Computed values

1. inverse perovskite LiBaF₃: G₀W₀@r2SCAN, before the exciton calculated band gap by G0W0, before the exciton 10.88 eV
2. LiCo2O4 in P2/c: r2SCAN+U volume 9 Å³ per atom
3. tetragonal YbSb₂O₄Cl in P4/mmm: DFT-r2SCAN calculated least direct gap 0.18 eV
4. hexagonal LaPtGe in P-62m: DFT-r2SCAN net moment 0.0 μB per atom
5. trigonal BaB₂O₃F₂ in P321: DFT-r2SCAN energy of formation -3.1 eV per atom
6. rhombohedral AlSbO₃ in R3m: r2SCAN+rVV10 energy of formation -2.3 eV per atom
7. hexagonal Tl₃Hf₂Br₉ in P6₃/m: rev-vdW-DF2 volume 31 Å³ per atom
8. rhombohedral YZrN₂ in R-3m: DFT-r2SCAN energy of formation -2.0 eV per atom